Calculated properties

Ni(CH3C(O)CHC(CH2)O)(acac) adsorbed on Ni/Si-terminated NiSi(010) (axes b < a < c), acac: acetylacetonate
functional: rev-vdW-DF2
nearest surface Si distance from adsorbate Ni: 2.21 angstrom
shortest Ni(adsorbate)–Ni(surface) bond length: 2.56 angstrom
nearest surface Si distance from adsorbate C: 1.98 angstrom
nearest surface Si distance from adsorbate O: 1.75 angstrom
nearest surface Ni distance from adsorbate O: 2.13 angstrom
maximum C–C bond distance in the adsorbate: 1.51 angstrom